[r2SCAN] Co2RbCsO5 (space group R3): mass density = 3.63 g/cm3, decomposition energy (negative if stable) = 76 meV per atom, cohesive energy = 4.13 eV per atom
[r2SCAN] Al3BO6 (space group P21): mass density = 3.78 g/cm3, decomposition energy (negative if stable) = 34 meV per atom, cohesive energy = 6.51 eV per atom
[r2SCAN] Mg2LaLi (space group Fm-3m), treated as non-magnetic: mass density = 3.03 g/cm3, cohesive energy = 2.26 eV per atom, Fermi-level density of states = 0.44 per eV per atom
[r²SCAN+U] HfFeO3 (space group Pnma): mass density = 8.15 g/cm3, decomposition energy (negative if stable) = 81 meV per atom
[r²SCAN+rVV10] WAu2Se4 (space group I-42m): mass density = 8.20 g/cm3, decomposition energy (negative if stable) = 155 meV per atom, cohesive energy = 3.96 eV per atom
[PBE] CsFeO4Se (space group P21): mass density = 3.37 g/cm3, decomposition energy (negative if stable) = -23 meV per atom, cohesive energy = 4.23 eV per atom
[r2SCAN] Li2MgGeO4 (space group Pc): mass density = 3.35 g/cm3, decomposition energy (negative if stable) = -15 meV per atom, cohesive energy = 4.87 eV per atom
[r²SCAN+rVV10] KC8Br (space group Pmmm): mass density = 2.48 g/cm3, cohesive energy = 6.76 eV per atom, Fermi-level density of states = 0.004 per eV per atom
[r²SCAN+U] CrBiO4 (space group I41/a): mass density = 7.13 g/cm3, decomposition energy (negative if stable) = 62 meV per atom, Fermi-level density of states = 0.06 per eV per atom
[r2SCAN] Al4PtNi (space group P4/mmm): mass density = 6.24 g/cm3, decomposition energy (negative if stable) = 53 meV per atom, cohesive energy = 4.82 eV per atom, Fermi-level density of states = 0.39 per eV per atom
[r2SCAN] rutile FeF2: mass density = 4.33 g/cm3, decomposition energy (negative if stable) = -39 meV per atom, cohesive energy = 4.51 eV per atom; vs lab value: density = 4.28 g/cm³ (rutile), cohesive energy = 4.29 eV per atom (heats of formation)
[r2SCAN] NbTaBaO6 (space group P312): mass density = 5.98 g/cm3, decomposition energy (negative if stable) = 17 meV per atom, cohesive energy = 6.90 eV per atom
[r²SCAN+rVV10] Ho5O5Br3Cl2 (space group R-3m): mass density = 6.82 g/cm3, decomposition energy (negative if stable) = 11 meV per atom
[r2SCAN] IrLu2O5 (space group C2/m): mass density = 10.17 g/cm3, cohesive energy = 6.46 eV per atom
[r²SCAN+U] ordered K0.5Na0.5CoO2 (space group I-4): mass density = 3.66 g/cm3, decomposition energy (negative if stable) = 90 meV per atom
[r2SCAN] GaTb3Ca2Si2 (space group Cmcm): mass density = 5.42 g/cm3, decomposition energy (negative if stable) = 72 meV per atom, Fermi-level density of states = 0.21 per eV per atom
[r²SCAN+U] NiCrB2O6 (space group R-3): mass density = 4.38 g/cm3, decomposition energy (negative if stable) = 34 meV per atom
[r²SCAN+rVV10] KOH·2H2O (space group Pmm2): mass density = 2.01 g/cm3, decomposition energy (negative if stable) = 38 meV per atom, cohesive energy = 3.57 eV per atom
[PBEsol] Ni9Fe3Zr2P7 (space group P-6): mass density = 7.50 g/cm3, Fermi-level density of states = 0.62 per eV per atom
[r²SCAN+rVV10] CsAlC2N4 (space group I-42d): mass density = 2.44 g/cm3, decomposition energy (negative if stable) = 1 meV per atom, cohesive energy = 5.51 eV per atom
[PBE] K2Te (space group Fm-3m): mass density = 2.45 g/cm3, decomposition energy (negative if stable) = -171 meV per atom, cohesive energy = 2.42 eV per atom; vs lab value: density = 2.52 g/cm³ (fluorite, pycnometric), cohesive energy = 2.52 eV per atom (heats of formation)
[r2SCAN] In2Pd3 (space group Pnma): mass density = 10.01 g/cm3, decomposition energy (negative if stable) = 28 meV per atom, cohesive energy = 3.98 eV per atom, Fermi-level density of states = 0.32 per eV per atom
[r²SCAN+U+rVV10] Mn2As2O7 (space group C2/m): mass density = 4.46 g/cm3, decomposition energy (negative if stable) = 1 meV per atom
[r²SCAN+U+rVV10] CoNiTl2Cl6 (space group P4/mmm): mass density = 5.43 g/cm3, decomposition energy (negative if stable) = 29 meV per atom